Computed values

| formula | symmetry | system | theory | remark | result |
|---|---|---|---|---|---|
| zinc blende CSi | - | sulfur substituting for carbon, +1 charge state with 1 unpaired e⁻, excluding scattering by free carriers | r2SCAN + T-matrix and Boltzmann transport | this method missed its lab check on dopants that give free carriers; the defect's scattering is probably a little low; leaves out scattering by the defect's spin or reorientation; may not be converged in the phonon mesh; sensitive to a small gap between the defect's levels | phononic thermal conductivity at room temperature with 1 × 10¹⁷ defects per cubic centimeter 504 W m-1 K-1; κ$_{lat}$(300 K) at a defect concentration of 1×10¹⁸ cm⁻³ 497 W m-1 K-1; κ$_L$ at room temperature with 1 × 10¹⁹ defects/cm³ 445 W m-1 K-1; lattice contribution to the thermal conductivity at room temperature with 1 × 10²⁰ defects per cm³ 303 W m-1 K-1; lattice thermal conductivity (LTC) with 1 × 10^21 defects/cm^3 at room temperature 159 W m-1 K-1 |
| beta-N$_4$Si$_3$ | - | iridium substituting for silicon, [defect] = 1×10²⁰ cm⁻³, q = +1, ignoring scattering from mobile carriers | PBEsol (partly with r2SCAN force constants) + T-matrix and Boltzmann transport | the same calculation in r2SCAN missed its lab check on dopants that give free carriers; the defect's scattering is probably a little low; this method makes the pure crystal's conductivity far too high | 300 K lattice thermal conductivity k$_{⊥c}$ 34.8 W m-1 K-1; c-axis lattice thermal conductivity κ$_L$ at room temperature 66.0 W m-1 K-1 |
| alpha-Ga2O3 | R-3c | N on O's site, charge +5, N relaxed off the site, like an interstitial beside a vacancy, no free-carrier scattering, 1e20 defects/cm³, averaged over directions | r2SCAN + T-matrix and Boltzmann transport | this method missed its lab check on dopants that give free carriers; the defect's scattering is probably a little low | LTC at room temperature with the defect modelled solely by changes in interatomic force constants 10.4 W m-1 K-1 |
| baddeleyite-type HfO$_2$ | - | nickel substituting for hafnium, 1 × 10^20 defects per cm^3, each with charge -2 and 2 unpaired electrons, no scattering by free carriers, mean over crystal directions | PBEsol (partly with r2SCAN force constants) + T-matrix and Boltzmann transport | the same calculation in r2SCAN missed its lab check on dopants that give free carriers; leaves out scattering by the defect's spin or reorientation; the host's anharmonic force constants fit less well than usual | κ$_L$ (300 K, defect mass perturbation only) 12.5 W m-1 K-1 |
| zinc indium gallium oxide (ZnInGaO$_4$) | R3m | sodium substituting for zinc, ordered model, q = -1, n$_{def}$ = 1×10²⁰ cm⁻³, without phonon-carrier scattering | HSE06 (partly with r2SCAN force constants) + T-matrix and Boltzmann transport | the same calculation in r2SCAN missed its lab check on dopants that give free carriers; the defect's scattering is probably a little low; the change in the bonds probably reaches beyond the atoms calculated; the real, disordered material conducts heat much less well | c-axis lattice thermal conductivity κ$_L$ at room temperature 16.8 W m-1 K-1 |
| sphalerite SeZn | - | germanium substituting for zinc, neutral charge state | PBEsol (partly with r2SCAN force constants) + T-matrix and Boltzmann transport | the same calculation in r2SCAN missed its lab check; from a small supercell, whose images affect the defect strongly | phononic thermal conductivity at room temperature with 1 × 10¹⁷ defects per cubic centimeter 18.1 W m-1 K-1; κ$_{lat}$(300 K) at a defect concentration of 1×10¹⁸ cm⁻³ 17.4 W m-1 K-1; κ$_L$ at room temperature with 1 × 10¹⁹ defects/cm³ 14.8 W m-1 K-1; lattice contribution to the thermal conductivity at room temperature with 1 × 10²⁰ defects per cm³ 9.85 W m-1 K-1; lattice thermal conductivity (LTC) with 1 × 10^21 defects/cm^3 at room temperature 4.74 W m-1 K-1 |
| bixbyite In2O3 | Ia-3 | B on In's site, C2-symmetric In site, charge +3, 1 unpaired electron, B relaxed off the site, no free-carrier scattering | PBEsol (partly with r2SCAN force constants) + T-matrix and Boltzmann transport | the same calculation in r2SCAN missed its lab check on dopants that give free carriers; the defect's scattering is probably a little low; leaves out scattering by the defect's spin or reorientation; rough, as an atom is too loosely held to be harmonic | phononic thermal conductivity at room temperature with 1 × 10¹⁷ defects per cubic centimeter 12.8 W m-1 K-1; κ$_{lat}$(300 K) at a defect concentration of 1×10¹⁸ cm⁻³ 12.7 W m-1 K-1; κ$_L$ at room temperature with 1 × 10¹⁹ defects/cm³ 11.9 W m-1 K-1; lattice contribution to the thermal conductivity at room temperature with 1 × 10²⁰ defects per cm³ 8.59 W m-1 K-1 |
| zinc blende AsGa | - | chromium in an interstitial position, defect charge +1, spin moment 5 μ$_B$, concentration 1·10²⁰ cm⁻³, neglecting scattering by free electrons and holes | PBEsol (partly with r2SCAN force constants) + T-matrix and Boltzmann transport | the same calculation in r2SCAN missed its lab check on dopants that give free carriers; the defect's scattering is probably a little low; leaves out scattering by the defect's spin or reorientation | lattice contribution to thermal conductivity at room temperature including boundary scattering with L$_b$ = 20 nm 4.74 W m-1 K-1; lattice contribution to thermal conductivity at room temperature including boundary scattering with L$_b$ = 100 nm 8.79 W m-1 K-1; lattice contribution to thermal conductivity at room temperature including boundary scattering with L$_b$ = 1000 nm 14.8 W m-1 K-1 |
| hexagonal GaN | - | cobalt substituting for gallium, [defect] = 1×10²⁰ cm⁻³, q = +2, ignoring scattering from mobile carriers | HSE06 (partly with r2SCAN force constants) + T-matrix and Boltzmann transport | the same calculation in r2SCAN missed its lab check on dopants that give free carriers; the defect's scattering is probably a little low; the change in the bonds probably reaches beyond the atoms calculated; from a small supercell, whose images affect the defect strongly | 300 K lattice thermal conductivity k$_{⊥c}$ 164 W m-1 K-1; c-axis lattice thermal conductivity κ$_L$ at room temperature 153 W m-1 K-1 |